- cubic GeF4 (space group I-43m), under 6 GPa: vdW-DF-cx lowest optical-branch frequency at the BZ center (negative for an imaginary mode) 135.7 cm-1
- TiAu2Al (space group P63/mmc): r2SCAN cell volume per atom 17.2 A^3/atom
- monoclinic CuRuCo4Ni4 (space group P2/m): PBEsol density of states N(E) averaged over approximately EF ± 0.4 eV 1.214 states/eV per atom, spin polarisation of the electronic states near the Fermi level -41.63 %, arithmetic mean of the Voigt and Reuss shear moduli 109.4 GPa, E_Hill 284.2 GPa, maximum zone-centre vibrational frequency of the computational cell 321.4 cm-1, maximum site-projected spin moment 1.676 Bohr magnetons
- monoclinic Au3Cu2 (space group C2/m): PET-OMAD-S (machine-learned potential) formation enthalpy -0.03 eV atom⁻¹
- cubic MgTe (space group Fm-3m): PBEsol energy per atom referenced to the R3m structure -3.30 meV per atom
- tetragonal GeSi3 (space group P-4m2): MN15 calculated band-gap energy 2.03 eV
- trigonal SiGe (space group P3m1), under 3 GPa: GW (G0W0 from PBEsol) calculated smallest valence-to-conduction band gap at the same k-point 1.418 eV
- trigonal ZrSn2S5Se (space group P3m1), under biaxial strain of +1.6% in the (0001) plane: r²SCAN+D3(BJ) cell volume per atom 23.9 A^3/atom
- hexagonal Ru5Ni (space group P-6m2): PET-OMat-S (machine-learned potential) lowest optical-branch frequency at the BZ center (negative for an imaginary mode) 81.94 cm-1
- tetragonal Ra2AuInO4 (space group P4/mmm), under biaxial strain of -0.75% in the (110) plane: PBEsol (remark: without LO-TO splitting) top zone-centre optical mode 658 cm-1
- Mg3Nb2O8 (space group R-3m), on the lattice of Mg3V2O8: PBEsol lowest optical-branch frequency at the BZ center (negative for an imaginary mode) 129.6 cm-1, ⟨ε∞⟩ 3.703, n∞ (orientational average) 1.924, ne − no 0.036
- tetragonal BePbSb2 (space group I-42d): HSE06 cell volume per atom 29.0 A^3/atom